[ωB97M-V//r2SCAN+rVV10] methylated a-SiO2 slab modeling SiOCH, bearing 2.8 Si-CH3 groups and 1.4 OH groups per nm², tricarbonyl(trimethylenemethane)ruthenium adsorbed on a full inhibitor layer of pivalic acid (bound by tBuCOOH + OH* → C5H9O2* + H2O; 0.7 per nm²), A = 1.45 nm² per cell (remark: not checked against measurements; one patch of a glass that a learned potential made; the slab may have a lower form): molecular adsorption energy (negative if bound) = -0.59 eV
[HSE06-D3(BJ)//r2SCAN+rVV10] amorphous Si3N4 with 4.3 NH2 and 4.3 NH per nm², butanethiol adsorbed, 1.16 nm² cell (remark: not checked against measurements; one patch of a glass that a learned potential made; the slab has a lower form): molecular adsorption energy (negative if bound) = -0.88 eV